DFT results

compound  space group  case  method  remark  result
sublimation Cu2(C12H30N5Si2)2(s) → Cu2(C12H30N5Si2)2(g) (C12H30N5Si2 has SMILES CN(C)C(=N[Si](C)(C)C)N=C([N-][Si](C)(C)C)N(C)C)  -  molecular crystal in the C2/c structure, primitive cell of 2 formula units  r2SCAN-D4//rev-vdW-DF2  the same calculation in rev-vdW-DF2 missed its lab check on differences between like compounds  static sublimation energy (no vibrations) 161.2 kJ/mol; sublimation enthalpy at 298 K (estimated as the static energy minus 2RT) 156.3 kJ/mol; D4 dispersion part of the static sublimation energy 117.3 kJ/mol
Ta2N  P-31m  interstitial Cl, most stable site, Cl taken from HCl with release of H2  RPBE on rescaled r2SCAN geometries  not checked against measurements; the lowest interstitial has a host atom off its site, which may take a high barrier to reach  solution energy (without zero-point energy) 6.58 eV; solution energy (with zero-point energy from r2SCAN) 6.60 eV
splitting of surface-bound PH into adsorbed hydrogen and phosphorus atoms on Al-terminated RuAl(100)  -  -  harmonic transition-state theory on rev-vdW-DF2  this method missed its lab check on barriers  log10 of the forward rate constant in s⁻¹ (200 °C) 12.1; log10 of the forward rate constant in s⁻¹ (300 °C) 12.3; log10 of the forward rate constant in s⁻¹ (400 °C) 12.4; log10 of the backward rate constant in s⁻¹ (300 °C, per site at unit coverages) 6.1
Si2N2O  Cmc21  vacancy of O next to a vacancy of O, in its lowest form at each charge  hybrid DFT (HSE06)  not checked against measurements  lowest principal value of the elastic dipole (positive if it expands the crystal) (charge 0) -36.8 eV; middle principal value of the elastic dipole (positive if it expands the crystal) (charge 0) -10.4 eV; highest principal value of the elastic dipole (positive if it expands the crystal) (charge 0) -7.3 eV
O-site Cl in amorphous In-Zn mixed oxide ([In]:[Zn] = 2:1)  -  -  DFT (r2SCAN)  a learned potential made the glass; not checked against measurements; some sites trap no further electrons; some of its traps are shallow in r2SCAN, and may ionise in a larger cell  standard deviation over sites of the transition level (+1/-1) 0.40 eV
few-layer MoS2 (N = 4, stacking order AbA BcB CbC BaB)  -  stacking listed bottom to top, anions in uppercase  r2SCAN+rVV10  not checked against measurements  interlayer binding energy (per interface) 22.12 meV/Å²; electrostatic potential step (vacuum above minus below) -111.2 mV; out-of-plane 2D polarization (positive upward) -0.985 pC/m
freestanding (111)-oriented HfO2 thin film 8 cation layers thick, cut from the ferroelectric orthorhombic Pca2_1 phase  -  polar axis ∥ c, H2O adsorbed on both sides (4 per side per 45 Å² cell), the positive side losing 1 H⁺ per cell to the negative side  r2SCAN on r2SCAN+rVV10 geometries  not checked against measurements; some molecules are loosely bound and turn easily; sensitive to the arrangement of H  vacuum level at the polarization's positive face minus that at its negative face 1.19 eV
amorphous phase of In-Ga-Zn-O with 10:1:1 cation stoichiometry  -  O atom (bonded to 3 In at 2.06 to 2.18 Å), no defects, quench #3  DFT (r2SCAN)  such values missed their lab check; a learned potential made the glass; the sign means little, as η is near 1  quadrupole coupling C_Q of ¹⁷O 4.52 MHz; field-gradient asymmetry η 0.93
polar Pca2₁ phase of ZrO2 with 6.25 cat.% Ni and compensating vacancies on 3.12% of O sites  -  cell and ions relaxed to zero stress, single Zr30Ni2O62 SQS cell  DFT-PBEsol  not checked against measurements  Hill bulk modulus 194 GPa; Hill shear modulus 85 GPa
isolated Br⁰–Y⁰ atom pair  -  unrestricted formalism, lowest electronic state obtained  scalar-relativistic LDA  unlike r2SCAN's  net number of unpaired spins (1 Å apart) 0.00; net number of unpaired spins (1.2 Å apart) 2; net number of unpaired spins (1.4 Å apart) 0.00
alpha-quartz silica  -  boron atom occupying a silicon lattice site next to an interstitial hydrogen atom, charge -1, spin 1/2, about C1 symmetry, nucleus: O with 1 B at 1.47 Å and 1 Si at 1.58 Å, 2.21 Å from the atom with the most spin  PBEsol on HSE06 geometries  this charge is never the stable one  isotropic ¹⁷O hyperfine coupling a -17.9 MHz; axial ¹⁷O hyperfine coupling b (A∥ = a + 2b) -7.82 MHz; quadrupole coupling eQVzz/h of ¹⁷O -5.84 MHz; net spin on the atom (in its Voronoi cell) 0.044 electrons
elementary step cyclo[CH(O)CH2CH2CHCHCH]* → 1,3-CHD* + O* over Ru(10-11)  -  chd: 1,3-cyclohexadiene  RPBE//rev-vdW-DF2  not checked against measurements  reaction energy (each species adsorbed separately) -0.75 eV
rutile titanium dioxide  -  interstitial potassium atom  hybrid DFT (HSE06)  a lower state may be missing; this method missed its lab check on levels  emission width at 300 K (hole capture at charge 0) 0.65 eV
Pca2_1 Hf0.5Zr0.5O2:Ca with 3.12% Ca on the cation sublattice and 1.56% compensating plus 1.56% uncompensated V_O on the O sublattice  -  zero pressure, single Zr16Hf15CaO62 SQS realization, lowest switching path found with all atoms free to move independently, 32 f.u.  DFT (r2SCAN)  not checked against measurements; the saddle is unconfirmed; a path that begins at a vacancy wasn't tried  switching barrier 42.3 meV per formula unit
In-Zn-O in the amorphous phase (In:Zn at. ratio 1:1)  -  O atom (bonded to 1 In and 3 Zn; 3.96 Å from the defect) at an O vacancy holding one H (charge -1; as H on metal; the missing O was bonded to 2 In and 1 Zn; nearest metals In at 1.9 Å, Zn at 2.1 Å, In at 2.2 Å, In at 3.2 Å and Zn at 3.6 Å)  LAK on r2SCAN geometries  such values missed their lab check; a learned potential made the glass; the structure isn't a minimum in HSE06; it may ionize in a larger cell; metals trap two of the electrons, and in HSE06 such forms are almost never as stable as charge +1  quadrupole coupling C_Q of ¹⁷O -1.64 MHz
gas-phase dissociative ionization e⁻ + C6H5I → Ph⁺ + I + 2 e⁻  -  parent molecule: iodobenzene  CCSD(T)//ωB97X-D3(BJ)  -  thermochemical threshold energy at 0 K 11.08 eV
CHNH* decomposition to CH* + NH* on an Si-terminated MnP-type RhSi(011) slab with axes labelled so that b < a < c  -  -  r2SCAN+rVV10//rev-vdW-DF2  the same calculation in rev-vdW-DF2 missed its lab check  activation barrier from the adsorbed reactant 1.88 eV
reaction 3 AlH3(N(CH3)3)(g) + 2 MoOF4(g) → Mo(s) + MoO2F2(g) + 3 AlHF2(g) + 3 N(CH3)3(g) + 3 H2(g)  -  -  ωB97M(2) with measured sublimation enthalpies  the same calculation in ωB97M-V missed its lab check  reaction enthalpy at 298 K -5.73 eV
clean m-ZrO2(-111)  -  surface Zr atom (bonded to 6 O and H, and to C of the adsorbate; 1.5 Å below the adsorbate-free surface's top heavy atom) beside intact adsorbed Hf(NEtMe)4, adsorbed at an areal density of 0.75/nm²  r2SCAN on r2SCAN+rVV10 geometries  less sure, as electrons probably drifted into a level that the hole pulls down  Bader charge of Zr (with the core hole, counting its charge) 2.63 e
tetragonal (P42/nmc) HfO2 with Al on 6.25% of the cation sites, Ce on 3.12% of the cation sites and compensating vacancies on 1.56% of the O sites  -  stress-free, one quasi-random Hf29Al2CeO63 cell  DFT (LDA)  not checked against measurements; the tetragonal cell is distorted, and is tetragonal only on average  mean optical permittivity 5.13
oxidative addition RhCl(CO)2(g) + SiH2Cl2(g) → RhH(SiHCl2)Cl(CO)2(g)  -  -  ωB97X-D3(BJ)  -  Hirshfeld charge on the Rh in the product 0.19 e
A-type lanthanum oxide  -  interstitial cobalt (Co_i) diffusion, path: the lowest for long-range travel within one plane, charge 0  DFT-PBEsol  a rival form or path lies close; the supercell may bias an open shell's anisotropy; not checked against measurements  slope of the migration barrier with tensile biaxial strain in the (001) plane 147 meV/%; slope of the migration barrier with tensile strain under uniaxial stress along [100] (minimum over orientations) 5 meV/%; slope of the migration barrier with tensile strain under uniaxial stress along [100] (maximum over orientations) 68 meV/%
aqueous Ga(OH)2(H2O)-NH2 + H3PO4 reaction (Ga–N cleavage, GaN cluster model)  -  microsolvated by 3 extra waters, 1 mol/L etchant, metal binds the entering ligand first  PBE0-D3(BJ)/SMD//B3LYP-D4  this method missed its lab check; the metal has fewer neighbors than in many solids, so may react far more easily than its film; the metal may hold too few waters; ωB97M-V's barriers on metals are below measured ones  Gibbs energy barrier at 25 °C (largest rise from the reactants or any minimum reached first) 56.5 kJ/mol; log10 of the Eyring rate per bond in s⁻¹ (25 °C, 1 mol/L of etchant) 2.9
silyl-transfer reaction InCl3 + SiH2Cl2 → In(SiHCl2)Cl2 + HCl in the gas phase  -  -  ωB97M-V//ωB97X-D3(BJ)  not checked against measurements  reaction enthalpy at 298 K 68.6 kJ/mol; Gibbs energy of reaction at 100 °C and 1 bar 70.2 kJ/mol; Gibbs energy of reaction at 200 °C and 1 bar 71.4 kJ/mol; Gibbs energy of reaction at 300 °C and 1 bar 72.5 kJ/mol; Gibbs energy of reaction at 400 °C and 1 bar 73.7 kJ/mol